First-principles data

crystal; space group; functional; average distance from the Na site to its 4 nearest neighbors [Å]
BaNaNiF6; C2; PBEsol; 2.244
Na2HgSiS3Se; Cm; PBEsol; 2.849